DFT results

1. rutile GeO$_{2}$, clean (110) surface, ordered monolayer of the thiol C8H18S (R-SH → RS* + H*, R = octyl, H* on a surface anion), 4.2 molecules per nm², 3 per cell: rev-vdW-DF2 (remark: sensitive to the slab's thickness; not every molecule is bonded to the surface; protons moved, so the layer isn't quite the equation's product) number of gauche defects in the tails 0 per cell, average number of bonds formed with the substrate 0.67 per molecule, avg. bond length, adsorbate S to substrate Ge 2.30 Å
2. unfunctionalized RuAl(110), ordered monolayer of the amine C12H27N (R-NH2 → RNH2*, R = dodecyl), 3.19 molecules per nm², 2 per cell: rev-vdW-DF2 (remark: r2SCAN+rVV10's magnetism here may be an artefact) number of gauche defects in the tails 0 per cell, average number of bonds formed with the substrate 1 per molecule, avg. bond length, adsorbate N to substrate Ru 2.24 Å
3. bare NiAl(110), ordered monolayer of the thiol C10H5F17S (R-SH → RS* + ½ H2, R = 1H,1H,2H,2H-perfluorodecyl), 3.46 molecules per nm², 2 per cell: rev-vdW-DF2 number of gauche defects in the tails 0 per cell, average number of bonds formed with the substrate 3 per molecule, avg. bond length, adsorbate S to substrate Ni 2.25 Å, avg. bond length, adsorbate S to substrate Al 2.46 Å
4. unfunctionalized GaN(10-10), ordered monolayer of the carboxylic acid C12H24O2 (R-COOH → RCOO* + H*, R = undecyl, H* on a surface anion), 3.04 molecules per nm², 1 per cell: rev-vdW-DF2 number of gauche defects in the tails 0 per cell, average number of bonds formed with the substrate 2 per molecule, avg. bond length, adsorbate O to substrate Ga 2.00 Å
5. pristine (110) facet of W, ordered monolayer of the carboxylic acid C12H22O2 (R-COOH → RCOO* + ½ H2, R = undec-10-enyl), 4.72 molecules per nm², 1 per cell: rev-vdW-DF2 (remark: a carboxylate has bent over, and binds through its carbon too) number of gauche defects in the tails 0 per cell, average number of bonds formed with the substrate 6 per molecule, avg. bond length, adsorbate O to substrate W 2.18 Å, avg. bond length, adsorbate C to substrate W 2.47 Å
6. bare β-Ga2O3(010), ordered monolayer of the carboxylic acid C13H26O2 (R-COOH → RCOO* + H*, R = dodecyl, H* on a surface anion), 2.91 molecules per nm², 2 per cell: rev-vdW-DF2 number of gauche defects in the tails 0 per cell, average number of bonds formed with the substrate 2 per molecule, avg. bond length, adsorbate O to substrate Ga 2.02 Å
7. pristine (111) facet of Ni, ordered monolayer of the carboxylic acid C11H5F17O2 (R-COOH → RCOO* + ½ H2, R = 1H,1H,2H,2H-perfluorodecyl), 3.21 molecules per nm², 1 per cell: rev-vdW-DF2 number of gauche defects in the tails 0 per cell, average number of bonds formed with the substrate 2 per molecule, avg. bond length, adsorbate O to substrate Ni 1.94 Å